First-principles data

At the r2SCAN level, the neutral point defect V_Co in W2CoIr3 (space group P21/m) shows a change of the net moment by a vacancy of 2.11 μB. According to r2SCAN, Heusler Co2VGa has a root-mean-square Fermi velocity of 3.59 10⁵ m/s, a plasma frequency along a of 2.81 eV, a plasma frequency along b of 2.81 eV and a plasma frequency along c of 2.81 eV. According to PBEsol, Sc2Ti6N7 (space group Fm-3m) has a bulk modulus of 243 GPa. At the HSE06 with spin-orbit coupling level, AuAlTe2 (space group I-42d) shows an excess of the least direct gap over the band gap by HSE06 with spin-orbit coupling of 0.00 eV and a narrowing of HSE06's band gap by spin-orbit coupling of 0.17 eV. According to r2SCAN, Th5Si4 (space group Pnma) has a bulk modulus of 87 GPa. According to PBEsol, Na2Ho3Ir4Sn4Si6 (space group P4/mbm) (face: (0 0 1)) (remark: with most of the surface rearranged) has a mean surface energy of the equilibrium shape of 1.08 J/m², a share of the equilibrium shape on its main form of face of 29 %, a flatness of the equilibrium shape of 1.03, an elongation of the equilibrium shape of 1, a sphericity of the equilibrium shape of 0.96 and a formation energy of a 5 nm particle of -0.354 eV per atom. According to r2SCAN, the neutral point defect V_Mg in AuCu3-type MgPd3 (under magnesium-rich conditions) has a formation energy of 3.1 eV. At the r2SCAN level, LaCu6Ti4Ru4O24 (space group Pmm2) shows a bulk modulus of 228 GPa. According to r2SCAN+U+rVV10, La2Cu3O6 (space group Cmmm) has a formation energy of -2.1 eV per atom. According to r2SCAN+U, Co7Te3O20 (space group P2/m) has a bulk modulus of 204 GPa. At the r2SCAN+D4 level, LiB2C2 (space group R-3m) shows a net magnetic moment of 0.0 μB per atom. According to the study of doping limits (r2SCAN, against HSE06's band edges), normal spinel Mg2SnO4 (space group Fd-3m) has a p-type doping limit above the valence-band top of 1.88 eV and a n-type doping limit below the conduction-band bottom of -0.85 eV. According to r2SCAN, Zr4Mn3Fe3Ni2 (space group P-6m2) has a formation energy of -0.2 eV per atom. At the r2SCAN level, La3Cu3As4 (space group I-43d) shows a formation energy of -1.0 eV per atom. At the r2SCAN+rVV10 level, Y3Ge5Br (space group I-4m2) shows a net magnetic moment of 0.0 μB per atom. According to HSEsol, PbAu8In7Se16 (space group P1) has a net magnetic moment of 0.0 μB per atom. At the r2SCAN level, Ni2PtAl2Si (space group P-3m1) shows a net magnetic moment of 0.0 μB per atom. According to r2SCAN+rVV10, Bi2Ge3O9 (space group P63/m) has a net magnetic moment of 0.0 μB per atom. At the r2SCAN level, the SrLa7Zr6N14 (3-1-24) surface (space group R-3) shows a work function of 1.6 eV. At the HSE06 level, CsBa4Hf2Ta3O16 (space group P4/mmm) shows a calculated least direct gap of 3.24 eV. At the r2SCAN level, Hf4AlN2 (space group Cmcm) shows a calculated band gap of 0.0 eV. At the RPA, on RPBE's structures level, the (10-10) surface of kotulskite (PdTe) (space group P63/mmc) shows an adsorption energy of OH in the RPA of 1.11 eV. At the r2SCAN level, Y12Hf15N28 (space group R-3m) shows a volume of 13 Å³ per atom. At the r2SCAN level, NaYMgMoO6 (space group Pc) shows a bulk modulus of 144 GPa. At the r2SCAN level, Na6Ba3Zr26N39 (space group P1) shows a net magnetic moment of 0.0 μB per atom. According to r2SCAN, Pt2AgSi (space group Pnma) (no spin) has a density of 13.90 g/cm³, a cohesive energy of 5.13 eV/atom and a states at Fermi level of 0.316 per eV per atom. According to r2SCAN+rVV10, the Os2As2TeSe (100) surface (space group P21) has a surface energy of 1.1 J/m². At the r2SCAN+rVV10 level, La11Se (space group P4/nmm) shows a net magnetic moment of 0.0 μB per atom. According to PBE0, BaSi4O9 (space group C2/m) has a formation energy of -3.0 eV per atom. At the an estimate of Ce³⁺'s light (r2SCAN+U ΔSCF and a learned potential's force constants) level, K3YH6 (space group P21/c) shows an estimated Stokes shift of Ce³⁺ of 0.27 eV and an estimated width of each of Ce³⁺'s two emission bands at 300 K of 316 meV. According to r2SCAN, Pr3VO7 (space group P63) (remark: 4f moments left out) has a net magnetic moment of 0.0 μB per atom. At the HSE06 level, KSb3O8 (space group P-3m1) shows a calculated band gap of 3.5 eV.